Within r²SCAN, an O atom (bonded to 3 Ga; 2.56 Å from the defect) at an O vacancy with one H 2.2 Å away (charge -1; as H on metal; the missing O was bonded to 2 Ga and 1 Zn; the metals nearest to the vacant site are Ga at 1.6 Å, Ga at 1.7 Å, Zn at 2.4 Å, Ga at 3.0 Å and Ga at 3.1 Å) in a-Ga-Zn-O (cation ratio Ga:Zn = 5:1) (remark: such values missed their lab check; a learned potential made the glass; metals trap two of the electrons) is found to have a C_Q(¹⁷O) of 4.68 MHz and a quadrupolar asymmetry of 0.27.
the second transition state in the aqueous cleavage of the Si-Si bond of SiF3-Si(SiH3)(GeH3)2 (a cluster model of SiGe) by HF2⁻ (3 further explicit waters, etchant at 1 mol/L, associative path; at this point: Si-F forms and H transfer) was studied in ωB97M-V/SMD//B3LYP-D4, where its Wiberg bond index of the Si–Si bond to the leaving group equals 0.82, its net atomic charge of the silicon centre from intrinsic atomic orbitals equals 1.72 e, its leaving Si atom charge (IAO) equals -0.15 e and its WBI(Si–F, forming) equals 0.14.
Within PBEsol on HSE06 geometries, a Mn-on-Ga substitution next to a Ca-on-Ga substitution (Mn(Ga)–Ca(Ga)) in wurtzite gallium(III) nitride [P63mc, no. 186] (charge 0, spin 3/2, about Cs symmetry, nucleus: Ga with 4 N at 1.94 to 1.97 Å, 3.14 Å from the atom with the most spin, mean of 2 alike) (remark: the isotropic part lacks core polarization) is found to have an isotropic hf interaction constant a of ⁶⁹Ga of 15.1 MHz and a ⁶⁹Ga anisotropic hyperfine parameter b (A∥ = a + 2b) of 1.01 MHz.
Si–Ge bond cleavage in SiH(GeH3)2-GeH3 (SiGe cluster model) by OH⁻ and N(CH3)4⁺ in aqueous solution (3 additional explicit water molecules, 1 M preassociated etchant, associative pathway) was studied in PBE0-D3(BJ)/SMD//B3LYP-D4 (remark: this method missed its lab check; ωB97M-V's barriers for Ge and SiGe are far above those from measured etch rates), where its Δ‡G at 25 °C (greatest increase from the reactants or any preceding local minimum) equals 52.1 kJ/mol and its log10 of the pseudo-first-order Eyring rate constant per bond in s⁻¹ at 25 °C and 1 mol/L preassociated etchant equals 3.7.